DFT results

VIn3O6 in #148 was studied in r2SCAN+U, where its ρ equals 6.58 g/cc and its energy relative to competing phases equals 31 meV/atom.
Ga7FeCu8O16 in #1 was studied in r²SCAN, where its ρ equals 5.80 g/cc, its energy relative to competing phases equals 161 meV/atom and its cohesive energy equals 4.48 eV/atom.
Within r2SCAN+rVV10, Al3AgAs2Te2 in #35 is found to have a ρ of 4.71 g/cc and a cohesive energy of 3.59 eV/atom.
Within r2SCANh, RhSn7O16 in R-3 is found to have a ρ of 7.65 g/cc and an energy relative to competing phases of 131 meV/atom.
Ti2PdN in P63/mmc was studied in r²SCAN, where its ρ equals 7.09 g/cc, its energy relative to competing phases equals 53 meV/atom, its cohesive energy equals 5.81 eV/atom and its D(EF) equals 0.78 per eV per atom.
Within r²SCAN, ordered AcHg0.5Cd0.5 in #225 is found to have a ρ of 9.58 g/cc, an energy relative to competing phases of 6 meV/atom, a cohesive energy of 2.59 eV/atom and a D(EF) of 1.04 per eV per atom.
ZnGdKTe3 in #63 was studied in r²SCAN, where its ρ equals 5.24 g/cc, its energy relative to competing phases equals 16 meV/atom and its cohesive energy equals 3.47 eV/atom.
MoAl2O6 in #136 was studied in r²SCAN, where its ρ equals 4.73 g/cc, its energy relative to competing phases equals 60 meV/atom and its cohesive energy equals 6.03 eV/atom.
When CaGeO3 (I41/a) is measured, the density is 4.44 g/cm³ (garnet). Within r²SCAN, tetragonal garnet calcium metagermanate is found to have a ρ of 4.41 g/cc, an energy relative to competing phases of -9 meV/atom and a cohesive energy of 5.43 eV/atom.
PdCuF4 in #12 was studied in r²SCAN, where its ρ equals 5.33 g/cc, its energy relative to competing phases equals 8 meV/atom and its cohesive energy equals 3.51 eV/atom.
Within r²SCAN, PbAl12 in #139 is found to have a ρ of 3.83 g/cc, an energy relative to competing phases of 127 meV/atom, a cohesive energy of 3.41 eV/atom and a D(EF) of 0.37 per eV per atom.
Within r²SCAN, IrRhCa2O6 in #12 is found to have a ρ of 6.98 g/cc, a cohesive energy of 5.28 eV/atom and a D(EF) of 0.24 per eV per atom.
Measurements on CdIn2Te4 (I-4) find a density of 5.9 g/cm³ (defect chalcopyrite). Within r²SCAN, defect chalcopyrite cadmium indium telluride is found to have a ρ of 5.56 g/cc, an energy relative to competing phases of -18 meV/atom and a cohesive energy of 2.65 eV/atom.
Within r²SCAN, Zn3Ag2La in #191 is found to have a ρ of 7.95 g/cc, an energy relative to competing phases of -2 meV/atom, a cohesive energy of 2.64 eV/atom and a D(EF) of 0.49 per eV per atom.
Within HSEsol, In14CdAg16TeSe16S16 in #5 (no spin) is found to have a ρ of 5.43 g/cc.
Within r2SCAN+rVV10, ordered Cd0.6Zn0.4Te0.2Se0.8 in #8 is found to have a ρ of 5.60 g/cc, an energy relative to competing phases of 23 meV/atom and a cohesive energy of 2.77 eV/atom.